[HSE06 hybrid DFT] pyrite-type SnN2, wavelength: 232: 232 nm refractive index calculated with the HSE06 hybrid functional = 3.05, optical birefringence at a wavelength of 232 nm based on the HSE06 electronic structure = 0.000